{"formula": "Ca7MgIr16O48", "sg": "P-1", "xc": "DFT (r2SCAN)", "magnetization M [μ_B/atom]": 0.0}
{"formula": "K2NiF4-type Sr2VO4", "xc": "DFT (r2SCAN)", "remark": "the magnetic order is undecided", "magnetization M [μ_B/atom]": 0.1}
{"formula": "Ba2SeS", "sg": "R-3m", "xc": "r2SCAN+rVV10", "magnetization M [μ_B/atom]": 0.0}
{"formula": "CaZnSn(20-23) surface", "sg": "P63mc", "xc": "DFT (r2SCAN)", "surface energy [J/m^2]": 0.9}
{"formula": "Al16Ti7TaO40", "sg": "Fmm2", "xc": "DFT (r2SCAN)", "bulk modulus [GPa]": 200}
{"formula": "Ra3Ir2O9", "sg": "R-3c", "xc": "DFT (r2SCAN)", "magnetization M [μ_B/atom]": 0.0}
{"formula": "GdMoO5", "sg": "P21/c", "case": "neutral Mo vacancy, Mo-rich", "xc": "DFT (r2SCAN)", "formation energy [eV]": 11.5}
{"formula": "La2MgCrO6", "sg": "P-1", "xc": "DFT (r2SCAN)", "bulk modulus [GPa]": 166}
{"formula": "AsTe16Se7O56(22-1) surface", "sg": "Cm", "xc": "r2SCAN+rVV10", "surface energy [J/m^2]": 0.5}
{"formula": "MnRuAs", "sg": "P-62m", "xc": "DFT (r2SCAN)", "maximum local moment m_max [μ_B]": 3.90, "magnitude of the spin polarisation P at the Fermi energy [%]": 50, "energy of the lowest non-ferromagnetic order relative to the ferromagnetic state [meV per magnetic atom]": 37}
{"formula": "Ti4Cd2N(100) surface", "sg": "Fd-3m", "xc": "r2SCAN+rVV10", "surface energy [J/m^2]": 1.6}
{"formula": "Ba2CuScO4", "sg": "P4/mmm", "xc": "DD-r2SCANH with spin-orbit coupling", "calculated band-gap energy [eV]": 4.2}
{"formula": "SrRu2O6", "sg": "P-31m", "case": "(10-11) surface", "xc": "DFT (r2SCAN)", "surface energy [J/m^2]": 0.9}
{"formula": "MgHg4Te5", "sg": "I-4m2", "case": "interstitial copper (Cu_i)", "xc": "r2SCAN+rVV10", "volume change on inserting one Cu atom [Å^3]": -3.5, "net cell magnetic moment change ΔM for one added Cu atom [μ_B]": 0.00}
{"formula": "ZrVTc", "sg": "Imma", "xc": "DFT (r2SCAN)", "formation energy per atom [eV per atom]": -0.4}
{"formula": "Zr2FeNiSb2", "sg": "R3m", "xc": "the study of doping limits (r2SCAN, against HSE06's band edges)", "n-type doping limit below the CBM [eV]": 0.088, "Fermi-level limit for hole doping, measured upward from the top of the valence band [eV]": 0.67}
{"formula": "CaCuGe3", "sg": "P2/m", "xc": "DFT (r2SCAN)", "calculated band-gap energy [eV]": 0.0}
{"formula": "In2TeS5", "sg": "P1", "xc": "r2SCAN+rVV10", "formation energy per atom [eV per atom]": -0.4}
{"formula": "Sc6O5(10-1) surface", "sg": "C2/m", "xc": "DFT (r2SCAN)", "surface energy [J/m^2]": 1.1}
{"formula": "ScNiRh", "sg": "Imma", "xc": "DFT (r2SCAN)", "formation energy per atom [eV per atom]": -0.6}
{"formula": "Zr4N5(001) surface", "sg": "C2/m", "xc": "DFT (r2SCAN)", "work function φ [eV]": 3.4}
{"formula": "YTi2Ir2", "sg": "I4/mmm", "xc": "DFT (r2SCAN)", "calculated band-gap energy [eV]": 0.0}
{"formula": "ZrSnO4", "sg": "Cmmm", "xc": "HSE06 (on a learned potential's structures, which DFT didn't relax again where its forces were small, with any size correction from that potential's own relaxations, and in HSE06's lattice)", "lowest barrier to long-range interstitial Cu migration with the HSE06 hybrid functional [eV]": 0.14}
{"formula": "Tc5Si3(110) surface", "sg": "I4/mcm", "xc": "DFT-PBEsol", "work function φ [eV]": 4.8}
{"formula": "InAl2N3(310) surface", "sg": "Cmc21", "xc": "DFT (r2SCAN)", "surface energy [J/m^2]": 2.0}
{"formula": "Rb3BiSe3", "sg": "P213", "xc": "r2SCANh", "calculated band-gap energy [eV]": 3.0}
{"formula": "ThRu2P2", "sg": "Pnma", "xc": "DFT (r2SCAN)", "elastic shear modulus [GPa]": 117, "E-modulus [GPa]": 293}
{"formula": "Na2Pt3Ga", "sg": "R-3m", "xc": "DFT (r2SCAN)", "bulk modulus [GPa]": 117}
{"formula": "AgZnGaSe3", "sg": "Cm", "xc": "DFT (r2SCAN)", "high-frequency dielectric constant ε_∞ (r2SCAN)": 7.48}
{"formula": "Sr6Nb2O11", "sg": "P1", "xc": "DFT (r2SCAN)", "bulk modulus [GPa]": 99}
{"formula": "Hf2CSe MAX phase(0001) surface", "xc": "DFT (r2SCAN)", "surface energy [J/m^2]": 1.4}
{"formula": "K2CuCl5", "sg": "I4mm", "xc": "r2SCAN+rVV10", "bulk modulus [GPa]": 21}